Q: What does PET-MAD-S 1.6 (machine-learned potential) give for ZrO2 (zirconium dioxide) (space group Pca2_1, no. 29) ((010) plane strained biaxially by +1.5%)?
A: The strain energy is 5.529 meV atom⁻¹ and the mean in-plane stress (negative in compression) is 4.980 GPa.

Q: What does MACE-MPA-0 (machine-learned potential) give for PtAg3Cu4 (space group Pmm2, no. 25) (+1.5% biaxial strain parallel to (100), zero out-of-plane strain)?
A: The strain energy is 4.939 meV atom⁻¹ and the mean in-plane stress (negative in compression) is 3.403 GPa.

Q: What does PBEsol give for PaRu2In (space group Fm-3m) (+1.6% biaxial strain in the (001) plane)?
A: The strain energy is 5.157 meV atom⁻¹ and the mean in-plane stress (negative in compression) is 3.302 GPa.

Q: What does PBEsol give for Rb3SbF6 (space group R3) (+2% biaxial strain in the (0001) plane, other dimensions held)?
A: The strain energy is 2.502 meV atom⁻¹ and the mean in-plane stress (negative in compression) is 1.312 GPa.

Q: What does PET-OMAD-S+D3(BJ) (machine-learned potential) give for Ga2STe2 (space group Imm2, no. 44) ((100) plane strained biaxially by +1.5%)?
A: The strain energy is 3.140 meV atom⁻¹ and the mean in-plane stress (negative in compression) is 1.248 GPa.

Task: estimate the PET-OMat-S (machine-learned potential) result for Rb2HgF6 (space group Fm-3m, no. 225) (uniaxial strain ∥ [001]: +0.8%).
Answer: strain energy 0.058 meV atom⁻¹ and tension-positive uniaxial stress 0.116 GPa

Q: What does r2SCAN give for Ag2GeSiTe4 (space group Fmm2) (+1% uniaxial strain along [001])?
A: The strain energy is 0.224 meV atom⁻¹ and the tension-positive uniaxial stress is 0.262 GPa.

Task: estimate the PET-MAD-S 1.6 (machine-learned potential) result for TiPtSi2 (space group Pmmm) (-2% uniaxial strain along [010]) (remark: doubtful: it relaxed to a cell whose proportions differ from the given one's by over 8%).
Answer: strain energy 2.208 meV atom⁻¹ and tension-positive uniaxial stress -2.536 GPa

Task: estimate the PBEsol result for Lu3ScSb4 (space group Pm-3m, no. 221) (uniaxial strain ∥ [111]: +3%) (remark: doubtful).
Answer: strain energy 2.616 meV atom⁻¹

Q: What does PBEsol give for PtAuAg2 (space group R-3m, no. 166) (uniaxial strain ∥ [0001]: +1.2%) (remark: doubtful)?
A: The strain energy is 1.142 meV atom⁻¹.

Task: estimate the HISS result for LaY2O4 (space group Cmcm, no. 63) ((001) plane strained biaxially by +1.5%).
Answer: strain energy 5.820 meV atom⁻¹ and mean in-plane stress (negative in compression) 4.259 GPa

Q: What does MACE-MPA-0 (machine-learned potential) give for Pd6AuCu (space group P4/mmm) (-2.4% uniaxial strain along [001])?
A: The strain energy is 1.916 meV atom⁻¹ and the tension-positive uniaxial stress is -1.574 GPa.

Task: estimate the PET-MAD-S 1.6+D3(BJ) (machine-learned potential) result for C8H10N2O6 (space group P1) (+2.4% uniaxial strain along [100], other dimensions held).
Answer: strain energy 0.669 meV atom⁻¹ and tension-positive uniaxial stress 0.920 GPa

Q: What does SOGGA give for HfN (hafnium mononitride) (space group P-62m, no. 189) ((0001) plane strained biaxially by -1.5%)?
A: The strain energy is 9.096 meV atom⁻¹ and the mean in-plane stress (negative in compression) is -7.816 GPa.

Q: What does PBEsol give for ordered Sn0.125Ge0.125Si0.75 (space group I-4, no. 82) ((100) plane strained biaxially by +1.2%)?
A: The strain energy is 2.742 meV atom⁻¹ and the mean in-plane stress (negative in compression) is 1.680 GPa.

Task: estimate the MS1 result for A15 tungsten (-1.5% [110] uniaxial strain, lateral dimensions fixed).
Answer: strain energy 6.231 meV atom⁻¹ and tension-positive uniaxial stress -8.126 GPa